3R-molybdenum disulfide, two-dimensional (2D) nanosheet, thickness of 2 layers / DFT (LDA) / theoretical band gap 1.17 eV
SnSi3O8 (space group C2) / DFT-r2SCAN / lattice parameter a 7.153 Å / b 7.101 Å / cell parameter along the c axis 7.158 Å / density 3.023 g/cm3 / mean distance to the closest neighbouring atom 1.643 Å / interaxial angle β in the conventional cell 90.28 deg